Simulation summary

At the PBEsol ΔSCF on r²SCAN+rVV10 geometries level, a surface Al atom (bonded to 3 O, and to Cl of the adsorbate; 0.5 Å above the adsorbate-free surface's top heavy atom; one of 2 alike) beside reacted SiCl2 (split into Si (on O) and 2 × Cl (on Al)) on bare, unpassivated (0001) surface of the α polymorph of Al2O3 (coverage 0.73 per nm²) (remark: its lab check passed, but had no case like this; other products may be lower) shows an Al 2p3/2 core-level shift with respect to the substrate line of -0.23 eV.
At the PBEsol ΔSCF on r²SCAN+rVV10 geometries level, a surface Al atom (bonded to F and 3 N; 1.7 Å below the adsorbate-free surface's top heavy atom) beside intact adsorbed AlMe2Cl on F-covered AlN(0001) (3 F per 4 topmost Al) (coverage 1.00 per nm²) (remark: its lab check passed, but had no case like this; the slab has an unscreened polarization field; the slab's own field lowers the top's lines by roughly 0.55 eV against the substrate's; at best metastable, as a reacted form is lower; a bond of the surface opens) shows an Al 2p3/2 core-level shift with respect to the substrate line of -0.24 eV.